{"compound": "hexagonal SnAgY", "space_group": "P-62m", "system": "(30-31) surface", "method": "r2SCAN", "work function [eV]": 3.87}
{"compound": "monoclinic Ga₇Pt₄La₃", "space_group": "C2/m", "system": "(001) surface", "method": "r2SCAN+rVV10", "work function [eV]": 3.91}
{"compound": "tetragonal ZnPt₅As", "space_group": "P4/mmm", "system": "(112) surface", "method": "r2SCAN+rVV10", "work function [eV]": 5.30}
{"compound": "tetragonal Ir₂SrGe₂", "space_group": "I4/mmm", "system": "(001) surface", "method": "PBEsol", "work function [eV]": 1.84}